[r²SCAN] a-In-Ga-O (In:Ga = 1:1) containing an H_i defect, q = -1, H–Ga = 1.56 Å, nearest O at 2.44 Å from H (remark: a learned potential made the glass; this method's wavenumbers just missed their lab check): highest harmonic wavenumber of H = 1905 1/cm, Bader charge on H = -0.42 e
[r²SCAN] O vacancy occupied by a single H atom in amorphous In-Ga-Zn-O (In:Ga:Zn = 1:1:2), one H–In bond (1.81 Å) and one H–Zn bond (1.82 Å), first O neighbour of H at 2.92 Å, defect in the +1 charge state (remark: a learned potential made the glass; this method's wavenumbers just missed their lab check): highest harmonic wavenumber of H = 1515 1/cm, Bader charge on H = -0.41 e
[r²SCAN] H_i defect in amorphous In-Ga-Zn oxide, cation ratio In:Ga:Zn = 2:1:1, one H–Ga bond (1.76 Å) and one H–In bond (2.08 Å), first O neighbour of H at 2.53 Å, defect in the -1 charge state (remark: a learned potential made the glass; this method's wavenumbers just missed their lab check): highest harmonic wavenumber of H = 1327 1/cm, Bader charge on H = -0.51 e
[r²SCAN] a-In-Zn-O (In:Zn = 1:1) containing an H_i defect, q = -1, H–In = 1.80 Å, nearest O at 2.74 Å from H (remark: a learned potential made the glass; this method's wavenumbers just missed their lab check): highest harmonic wavenumber of H = 1476 1/cm, Bader charge on H = -0.42 e
[r²SCAN] H-occupied O vacancy in amorphous Ga-Zn oxide with Ga:Zn = 5:1, H bound to a pair of Ga atoms at distances of 1.66 and 1.77 Å, q = +1, no O closer to H than the one at 2.55 Å (remark: a learned potential made the glass; this method's wavenumbers just missed their lab check): highest harmonic wavenumber of H = 1693 1/cm, Bader charge on H = -0.49 e
[r²SCAN] an O vacancy holding one H in amorphous InGaZnO4 (cooled at 270 K/ps), charge +1, with H bonded to Zn at 1.65 Å, Ga at 1.80 Å, and 2.48 Å from the nearest O (remark: a learned potential made the glass; this method's wavenumbers just missed their lab check): highest harmonic wavenumber of H = 1646 1/cm, Bader charge on H = -0.46 e
[r²SCAN] O vacancy occupied by a single H atom in amorphous In-Ga-Zn-O (In:Ga:Zn = 2:3:1), one H–In bond (1.78 Å) and one H–Ga bond (1.94 Å), first O neighbour of H at 2.36 Å, defect in the -1 charge state (remark: a learned potential made the glass; this method's wavenumbers just missed their lab check): highest harmonic wavenumber of H = 1644 1/cm, Bader charge on H = -0.41 e
[r²SCAN] interstitial H in amorphous Ga-Zn oxide (Ga:Zn = 2:1), charge -1, with H bonded to Zn at 1.75 Å, Zn at 1.77 Å, Ga at 2.03 Å, and 2.41 Å from the nearest O (remark: a learned potential made the glass; this method's wavenumbers just missed their lab check): highest harmonic wavenumber of H = 1397 1/cm, Bader charge on H = -0.51 e
[r²SCAN] H-occupied O vacancy in amorphous Ga-Zn oxide with Ga:Zn = 1:2, q = -1, H–Ga = 1.56 Å, nearest O at 2.47 Å from H (remark: a learned potential made the glass; this method's wavenumbers just missed their lab check): highest harmonic wavenumber of H = 1862 1/cm, Bader charge on H = -0.41 e
[r²SCAN] a-In-Zn-O (In:Zn = 1:3) containing an H_i defect, H bound to a pair of Zn atoms at distances of 1.63 and 1.73 Å, q = -1, no O closer to H than the one at 2.50 Å (remark: a learned potential made the glass; this method's wavenumbers just missed their lab check): highest harmonic wavenumber of H = 1601 1/cm, Bader charge on H = -0.43 e
[r²SCAN] H_i defect in amorphous In-Ga-Sn oxide, cation ratio In:Ga:Sn = 4:1:1, one H–Sn bond (1.72 Å) and one H–In bond (2.41 Å), first O neighbour of H at 2.49 Å, defect in the -1 charge state (remark: a learned potential made the glass; this method's wavenumbers just missed their lab check): highest harmonic wavenumber of H = 1793 1/cm, Bader charge on H = -0.37 e
[r²SCAN] H-occupied O vacancy in amorphous Ga-Zn oxide with Ga:Zn = 1:5, total charge -1, H lying 2.50 Å from the closest O and forming bonds of 1.70, 2.04 and 2.05 Å to Zn (remark: a learned potential made the glass; this method's wavenumbers just missed their lab check): highest harmonic wavenumber of H = 1298 1/cm, Bader charge on H = -0.45 e
[r²SCAN] an O vacancy holding one H in amorphous In-Ga-Zn oxide (In:Ga:Zn = 1:4:1), charge +1, with H bonded to Ga at 1.55 Å, and 2.46 Å from the nearest O (remark: a learned potential made the glass; this method's wavenumbers just missed their lab check): highest harmonic wavenumber of H = 1984 1/cm, Bader charge on H = -0.39 e
[r²SCAN] a-In-Si-O (In:Si = 5:1) containing an H_i defect, H bound to a pair of In atoms at distances of 1.79 and 2.35 Å, q = -1, no O closer to H than the one at 2.50 Å (remark: a learned potential made the glass; this method's wavenumbers just missed their lab check): highest harmonic wavenumber of H = 1555 1/cm, Bader charge on H = -0.41 e
[r²SCAN] H-occupied O vacancy in amorphous In-Zn oxide with In:Zn = 1:2, charge state q = -1, hydrogen forming 1.72 and 1.98 Å bonds to Zn and a bond of 2.06 Å to In, with its nearest O at 2.67 Å (remark: a learned potential made the glass; this method's wavenumbers just missed their lab check): highest harmonic wavenumber of H = 1232 1/cm, Bader charge on H = -0.46 e
[r²SCAN] an O vacancy holding one H in amorphous In-Ga-Zn oxide (In:Ga:Zn = 1:3:6), charge -1, with H bonded to Zn at 1.67 Å, In at 1.90 Å, and 2.52 Å from the nearest O (remark: a learned potential made the glass; this method's wavenumbers just missed their lab check): highest harmonic wavenumber of H = 1582 1/cm, Bader charge on H = -0.44 e
[r²SCAN] O vacancy occupied by a single H atom in amorphous In-Ga-Zn-O (In:Ga:Zn = 5:1:3), H bound to a pair of In atoms at distances of 1.85 and 2.03 Å, q = -1, no O closer to H than the one at 2.43 Å (remark: a learned potential made the glass; this method's wavenumbers just missed their lab check): highest harmonic wavenumber of H = 1385 1/cm, Bader charge on H = -0.44 e
[r²SCAN] O vacancy occupied by a single H atom in amorphous In-Ga-Zn-O (In:Ga:Zn = 4:2:3), charge state q = +1, hydrogen forming 1.87 and 2.06 Å bonds to In and a bond of 2.21 Å to Zn, with its nearest O at 2.64 Å (remark: a learned potential made the glass; this method's wavenumbers just missed their lab check): highest harmonic wavenumber of H = 1330 1/cm, Bader charge on H = -0.45 e
[r²SCAN] a-In-Zn-O (In:Zn = 5:1) containing an H_i defect, q = -1, H–In = 1.82 Å, nearest O at 2.59 Å from H (remark: a learned potential made the glass; this method's wavenumbers just missed their lab check): highest harmonic wavenumber of H = 1488 1/cm, Bader charge on H = -0.46 e
[r²SCAN] interstitial H in amorphous In-Ga-Zn oxide (In:Ga:Zn = 3:2:1), charge -1, with H bonded to Ga at 1.70 Å, In at 1.83 Å, and 2.31 Å from the nearest O (remark: a learned potential made the glass; this method's wavenumbers just missed their lab check): highest harmonic wavenumber of H = 1763 1/cm, Bader charge on H = -0.45 e
[r²SCAN] interstitial H in amorphous Ga2O3, charge -1, with H bonded to Ga at 1.54 Å, and 2.48 Å from the nearest O (remark: a learned potential made the glass; this method's wavenumbers just missed their lab check): highest harmonic wavenumber of H = 1999 1/cm, Bader charge on H = -0.41 e
[r²SCAN] an O vacancy holding one H in amorphous In-Ga-Zn oxide (In:Ga:Zn = 1:2:1), charge +1, with H bonded to Ga at 1.65 Å, In at 1.84 Å, and 2.53 Å from the nearest O (remark: a learned potential made the glass; this method's wavenumbers just missed their lab check): highest harmonic wavenumber of H = 1857 1/cm, Bader charge on H = -0.46 e
[r²SCAN] O vacancy occupied by a single H atom in amorphous In-Ga-Zn-O (In:Ga:Zn = 2:1:2), in the -1 charge state, where hydrogen bonds to zinc at 1.60 Å and indium at 2.31 and 2.32 Å and sits 2.73 Å from the nearest oxygen (remark: a learned potential made the glass; this method's wavenumbers just missed their lab check): highest harmonic wavenumber of H = 1560 1/cm, Bader charge on H = -0.47 e
[r²SCAN] O vacancy occupied by a single H atom in amorphous In-Ga-Zn-O (In:Ga:Zn = 3:1:1), one H–Zn bond (1.68 Å) and one H–In bond (1.83 Å), first O neighbour of H at 2.66 Å, defect in the -1 charge state (remark: a learned potential made the glass; this method's wavenumbers just missed their lab check): highest harmonic wavenumber of H = 1739 1/cm, Bader charge on H = -0.47 e
[r²SCAN] H-occupied O vacancy in amorphous In-Ga oxide with In:Ga = 1:2, q = +1, H–Ga = 1.58 Å, nearest O at 2.64 Å from H (remark: a learned potential made the glass; this method's wavenumbers just missed their lab check): highest harmonic wavenumber of H = 1806 1/cm, Bader charge on H = -0.44 e
[r²SCAN] H_i defect in amorphous In-Ga-Zn oxide, cation ratio In:Ga:Zn = 10:1:1, H bound to a pair of In atoms at distances of 1.92 and 2.12 Å, q = -1, no O closer to H than the one at 2.42 Å (remark: a learned potential made the glass; this method's wavenumbers just missed their lab check): highest harmonic wavenumber of H = 1338 1/cm, Bader charge on H = -0.50 e
[r²SCAN] O vacancy occupied by a single H atom in amorphous In-Ga-Zn-O (In:Ga:Zn = 4:1:1), H bound to a pair of In atoms at distances of 1.93 and 2.08 Å, q = +1, no O closer to H than the one at 2.81 Å (remark: a learned potential made the glass; this method's wavenumbers just missed their lab check): highest harmonic wavenumber of H = 1250 1/cm, Bader charge on H = -0.48 e
[r²SCAN] interstitial H in amorphous In-Zn oxide (In:Zn = 1:5), charge -1, with H bonded to Zn at 1.63 Å, Zn at 1.67 Å, and 2.56 Å from the nearest O (remark: a learned potential made the glass; this method's wavenumbers just missed their lab check): highest harmonic wavenumber of H = 1598 1/cm, Bader charge on H = -0.41 e
[r²SCAN] H-occupied O vacancy in amorphous In-Ga oxide with In:Ga = 2:1, one H–Ga bond (1.57 Å) and one H–In bond (2.03 Å), first O neighbour of H at 2.59 Å, defect in the -1 charge state (remark: a learned potential made the glass; this method's wavenumbers just missed their lab check): highest harmonic wavenumber of H = 1944 1/cm, Bader charge on H = -0.46 e
[r²SCAN] O vacancy occupied by a single H atom in amorphous In-Ga-Zn-O (In:Ga:Zn = 1:1:4), total charge -1, H lying 2.36 Å from the closest O and forming bonds of 1.67, 1.79 and 2.04 Å to Zn (remark: a learned potential made the glass; this method's wavenumbers just missed their lab check): highest harmonic wavenumber of H = 1438 1/cm, Bader charge on H = -0.43 e
[r²SCAN] interstitial H in amorphous In-Ga oxide (In:Ga = 1:5), charge -1, with H bonded to Ga at 1.60 Å, and 2.48 Å from the nearest O (remark: a learned potential made the glass; this method's wavenumbers just missed their lab check): highest harmonic wavenumber of H = 1745 1/cm, Bader charge on H = -0.42 e
[r²SCAN] H_i defect in amorphous In-Ga-Zn oxide, cation ratio In:Ga:Zn = 3:1:2, one H–Ga bond (1.77 Å) and one H–In bond (1.83 Å), first O neighbour of H at 2.29 Å, defect in the -1 charge state (remark: a learned potential made the glass; this method's wavenumbers just missed their lab check): highest harmonic wavenumber of H = 1501 1/cm, Bader charge on H = -0.44 e